Calculations on antimony at the aluminum position in zinc-blende aluminum phosphide (electrically neutral, 1x10^20 defects/cc) with PBEsol (partly with r2SCAN force constants) + T-matrix and Boltzmann transport (remark: the same calculation in r2SCAN missed its lab check; from a small supercell, whose images affect the defect strongly; the force constants are rough) yield an average rate of phonon scattering by defects at 1 THz from bond-stiffness changes alone of 4.8 ns⁻¹, an average rate of phonon scattering by defects at 1.5 THz from bond-stiffness changes alone of 83 ns⁻¹, an average rate of phonon scattering by defects at 2 THz from bond-stiffness changes alone of 510 ns⁻¹, an average rate of phonon scattering by defects at 3 THz from bond-stiffness changes alone of 120 ns⁻¹, an average rate of phonon scattering by defects at 4 THz from bond-stiffness changes alone of 76 ns⁻¹ and an average rate of phonon scattering by defects at 6 THz from bond-stiffness changes alone of 48 ns⁻¹. With HSE06 on r2SCAN geometries, we obtain for an O atom (neighbours Ga at 1.82 Å (which has 3 O), Zn at 2.05 Å (4 O), Zn at 2.15 Å (4 O), In at 2.53 Å (5 O); 2.06 Å from the defect) at an O vacancy (charge +1; the missing O was bonded to 2 Ga and 1 Zn; nearest metals Ga at 1.6 Å, Ga at 1.8 Å, Zn at 2.0 Å, Zn at 3.1 Å and Ga at 3.7 Å) in low-density a-InGaZnO4 (ρ = 5.24 g/cm³) (remark: not checked against measurements; a learned potential made the glass; this form is never the stable one in HSE06) a contact hyperfine parameter for O-17 of -36.4 MHz, a principal ¹⁷O HFCC (smallest in magnitude) of -20.4 MHz, a principal ¹⁷O hyperfine coupling constant of intermediate magnitude of -20.7 MHz and a ¹⁷O HFC tensor principal value of greatest magnitude of -68.3 MHz.